First-principles data

r2SCAN gives Ba2GaTaO6 in P4/mmm (remark: doubtful) a directionally averaged hole effective mass (harmonic mean) of 1.465 m0.
r2SCAN predicts that CdCuZn2 in P4/mmm (remark: doubtful) has an average electron speed at the Fermi level of 13.71 10⁵ m/s.